Crystal & Space group & Theory & Result \\
\hline
BeB$_{2}$ & Fmm2, No. 42 & r2SCAN & magnetic moment per atom 0.00 μB/atom \\
K$_{2}$Ga$_{2}$As$_{2}$O$_{7}$ & R$\bar{3}$m, No. 166 & r2SCAN+rVV10 & magnetic moment per atom 0.00 μB/atom \\
Li$_{3}$BiZn$_{2}$O$_{6}$ & C2/m, No. 12 & HSE06 & calculated band-gap energy 3.28 eV \\
Li4TiO4 & Cmcm & r2SCAN & density 2.61 g/cm³; ΔE vs. competing phases -5 meV per atom; cohesive energy E$_{c}$ 5.07 eV/atom \\
PbTiO$_{3}$ & Amm2, No. 38 & HSE06 & magnetic moment per atom 0.00 μB/atom \\
KTaS$_{2}$ & P6$_{3}$/mmc, No. 194 & HSE06 & calculated band-gap energy 1.25 eV \\
TlPb$_{2}$Br$_{5}$ & I4/mcm, No. 140 & HSE06+D3 & volume 30.9 Å3/atom \\
LaCd2SbO6 & R3 & HSE06 & E$_{form}$ -1.85 eV/atom \\